Simulation summary

compound; system; method; remark; average surface M–O_5c bond length [Å]; Bader partial charge averaged over surface oxygen atoms bridging 5 cations [e]
(100) slab in vacuum with 12 cation layers cleaved from bulk rock-salt MgO (space group Fm-3m); bare; r²SCAN+rVV10; not checked against measurements; 2.10; -1.68
(100) slab in vacuum with 4 cation layers cleaved from bulk rock-salt ZnO (space group Fm-3m); bare; r²SCAN+rVV10; not checked against measurements; 2.13; -1.29